A neutral Sc vacancy in ScBiO3 (space group R-3) (30-atom cell) was studied in HSE06 hybrid DFT, where its calculated widest gap near the Fermi level equals 1.341 eV, its calculated gap between filled and empty levels equals 1.002 eV, its net spin moment of the cell equals 0.999 μB and its largest spin moment on one atom equals 0.180 μB.

Within SCAN+rVV10, Ti₆GaSn₂ (space group No. 157) is found to have a density of states within about 0.4 eV of the Fermi level of 0.870 states/eV per atom.

Hf3GaN (space group Cmcm) was studied in r2SCAN meta-GGA, where its energy of formation equals -1.13 eV per atom.

Within HSE06 hybrid DFT, PdAuCuSn₂ (space group No. 156) (remark: doubtful: it includes the strain energy of another functional's geometry) is found to have an energy of formation of -0.26 eV per atom.

Within BLYP, C15 TaV2 (space group Fd-3m) is found to have a density of states within about 0.4 eV of the Fermi level of 1.274 states/eV per atom.

Within TASK, the (001) surface plane of Rb₂TcBr₂I₄ (space group No. 12) (t_film = 6.3 Å) (remark: doubtful: a label or description may not fit the structure that was computed) is found to have a work function of 5.21 eV.

Within r2SCAN meta-GGA, MgBeSn₂As₄ (space group No. 82) is found to have a hole mass (harmonic mean over directions) of 0.177 m_e, a shear modulus (Hill average) of 33.39 GPa, a Young's modulus (Hill average) of 84.61 GPa, an elastic constant C11 of 87.82 GPa, an elastic constant C12 of 45.99 GPa and an elastic constant C13 of 45.13 GPa.

Within HSE03, the (100) surface plane of BaMgPtGe₂ (space group No. 119) (t_film = 4.4 Å) (remark: doubtful: it includes the strain energy of another functional's geometry) is found to have a surface energy of 0.68 J/m².

Substitutional As on the Ge site (As_Ge) in ScGe (space group No. 63) (doped with 12.5% arsenic) was studied in HSE06 hybrid DFT, where its density of states within about 0.4 eV of the Fermi level equals 0.367 states/eV per atom.

The (101) surface of Hf5Fe4Cu (space group P4/mmm) (6.1 Å film) was studied in DFT (PBEsol), where its work function equals 3.98 eV.

Zn substituting for Al in In3Al2P5 (space group C2/m) (1 in 6) was studied in DFT (PBEsol), where its substitution energy equals 1.02 eV.

Within DFT (PBEsol), substitutional Ir on the Sn site (Ir_Sn) in A15 Ta₃Sn (substituted fraction x = 1/8) is found to have a density of states within about 0.4 eV of the Fermi level of 0.934 states/eV per atom.

rock-salt ScS (space group Fm-3m) was studied in r2SCAN meta-GGA, where its density of states within about 0.4 eV of the Fermi level equals 0.547 states/eV per atom.

Within r2SCAN meta-GGA, Pd₂Pt₂SiGe (space group No. 74) is found to have a bulk modulus of 177 GPa.

The (100) surface plane of Ga₄GeSb₂Te (space group No. 121) (t_film = 9.0 Å) was studied in HSE06 hybrid DFT, where its ionization potential equals 4.52 eV.

Within optPBE-vdW, Fe2Co2PtNi3 (space group Pmm2) is found to have a density of states within about 0.4 eV of the Fermi level of 0.891 states/eV per atom, a spin polarisation near the Fermi level of -48.88 % and a largest spin moment on one atom of 2.873 μB.

A neutral vacant Ta site (Va_Ta) (site 5 of 8) in Ta₁₁Mo₅ (space group No. 6) (32-atom simulation cell, Ta-rich chemical potentials) was studied in r²SCAN+SOC (remark: doubtful: it includes the strain energy of another functional's geometry), where its defect formation energy equals 2.98 eV.

SrCa2Zn2 (space group Cmmm) was studied in r²SCAN+SOC, where its density of states within about 0.2 eV of the Fermi level equals 0.780 states/eV per atom.

Within DFT-LDA, Ti₅NbAl₂C₄ (space group No. 164) is found to have a density of states within about 0.4 eV of the Fermi level of 0.349 states/eV per atom.

Zr2In3 (space group P4/m) was studied in r2SCAN meta-GGA, where its energy of formation equals -0.42 eV per atom.

A 2D sheet of ZrSnSe₄ was studied in MVS, where its density of states within about 0.4 eV of the Fermi level equals 0.093 states/eV per atom.

Within r²SCAN+D3(BJ), a neutral O interstitial in Ba3LaRu2O9 (space group P63/mmc) (30-atom cell) is found to have a net spin moment of the cell of 8 μB and a largest spin moment on one atom of 1.531 μB.

In₄Al₄As₅PSb₂ (space group No. 1) was studied in SevenNet-l3i5+D3(BJ) (machine-learned potential), where its shear modulus (Hill average) equals 22.78 GPa, its Young's modulus (Hill average) equals 60.50 GPa, its highest zone-centre vibration of the computed cell equals 413.6 cm⁻¹, its energy of mixing from In2Al2P3Sb and In2Al2As3Sb in the Cm structure equals -1.357 meV/atom, its Poisson's ratio (Hill average) equals 0.328 and its Vickers hardness (empirical estimate) equals 3.440 GPa.

The (0001) surface of Co (space group R-3m) (6.7 Å film) was studied in DFT-LDA (remark: doubtful), where its spin polarisation near the Fermi level equals -79.09 %.

Ga₄Al₃InAs₆Sb₂ (space group No. 8) was studied in N12 (remark: doubtful: the gap is so narrow that the bands may be inverted), where its mean electron mass equals 0.03 electron masses.

The (100) surface plane of CSi₇ (space group No. 12) (t_film = 11.2 Å) was studied in vdW-DF-cx, where its density of states within about 0.2 eV of the Fermi level equals 0.343 states/eV per atom.

Within r2SCAN meta-GGA, CaPdBi (space group No. 62) is found to have a lattice constant a of 7.506 Å, a lattice constant b of 4.749 Å, a lattice constant c of 8.147 Å, a density of 8.131 g/cm³, a mean distance to the nearest neighbour of 2.926 Å and a shortest distance between two atoms of 2.762 Å.

Within DFT (PBEsol), a slab cut parallel to the (010) plane of W₂Ga₂Al₇ (thickness: approx. 12 Å, indexing: ordered cell, substitution: Cd for outermost Ga) is found to have a work function of 3.60 eV.

Ta₂CSeTe (space group No. 156) was studied in MVS, where its density of states within about 0.4 eV of the Fermi level equals 0.206 states/eV per atom.

Within r2SCAN meta-GGA, Ta₄ScV₇ (space group No. 10) (distant pair) is found to have an interaction energy of the pair (negative for attraction) of -0.043 eV.

Within r2SCAN meta-GGA, the (010) surface plane of Ta₅Ru₆Pt (space group No. 71) (t_film = 10.2 Å) is found to have a density of states within about 0.2 eV of the Fermi level of 0.538 states/eV per atom.

Within MS-PBEl, the (010) surface plane of MoSi₃C₄ (space group No. 8) (t_film = 4.6 Å) is found to have a density of states within about 0.2 eV of the Fermi level of 0.180 states/eV per atom.